## oxygen adlayer on a Mo(110) slab at +4% strain with the second metal layer replaced by Re
PET-MAD (a learned potential) results
adsorption energy ΔE_O at θ = 1/4 ML: -5.30 eV
O adsorption energy (θ = 1/4 → 1/2 ML): -5.00 eV
differential Ead of O (θ from 1/2 to 1 ML): -4.49 eV
O–surface stretching frequency at 1/4 ML: 475 1/cm

## oxygen on a monolayer of Re on Ru on Pt(111)
r2SCAN (VASP) results
adsorption energy ΔE_O at θ = 1/4 ML: -3.69 eV
O adsorption energy (θ = 1/4 → 1/2 ML): -3.64 eV

## atomic oxygen on a +8% strained Fe(110) surface
the mean of r2SCAN and BEEF-vdW results
adsorption energy ΔE_O at θ = 1/4 ML: -3.55 eV
O adsorption energy (θ = 1/4 → 1/2 ML): -2.60 eV
differential Ead of O (θ from 1/2 to 1 ML): -1.61 eV
Δφ(θ = 1/4 ML): 0.60 eV
O–surface stretching frequency at 1/4 ML: 445 1/cm
energy change ΔE for reversing the order of the top two layers beneath an oxygen adlayer: 0.00 eV atom⁻¹

## oxygen adlayer on a Ni(111) slab at -2% strain with the second metal layer replaced by Cu
PET-MAD (a learned potential) results
adsorption energy ΔE_O at θ = 1/4 ML: -3.57 eV
O adsorption energy (θ = 1/4 → 1/2 ML): -2.32 eV
differential Ead of O (θ from 1/2 to 1 ML): -0.47 eV
O–surface stretching frequency at 1/4 ML: 570 1/cm

## atomic oxygen on a +5% strained Re(0001) surface
PET-MAD (a learned potential) results
adsorption energy ΔE_O at θ = 1/4 ML: -5.24 eV
O adsorption energy (θ = 1/4 → 1/2 ML): -4.97 eV
differential Ead of O (θ from 1/2 to 1 ML): -4.07 eV
O–surface stretching frequency at 1/4 ML: 514 1/cm

## atomic oxygen on a -2.5% strained Pt(111) surface
PET-MAD (a learned potential) results
adsorption energy ΔE_O at θ = 1/4 ML: -1.91 eV
O adsorption energy (θ = 1/4 → 1/2 ML): -1.05 eV
differential Ead of O (θ from 1/2 to 1 ML): 0.299 eV
O–surface stretching frequency at 1/4 ML: 482 1/cm

## O adlayer on a monolayer Ru film on Rh(111) under an imposed strain of +8.5%
the mean of r2SCAN and BEEF-vdW results
adsorption energy ΔE_O at θ = 1/4 ML: -3.46 eV
O–surface stretching frequency at 1/4 ML: 386 1/cm
energy change ΔE for reversing the order of the top two layers beneath an oxygen adlayer: 0.041 eV atom⁻¹

## oxygen on Mo(110) at -3% strain
PET-MAD (a learned potential) results
adsorption energy ΔE_O at θ = 1/4 ML: -4.99 eV
O adsorption energy (θ = 1/4 → 1/2 ML): -4.67 eV
differential Ead of O (θ from 1/2 to 1 ML): -4.03 eV
O–surface stretching frequency at 1/4 ML: 495 1/cm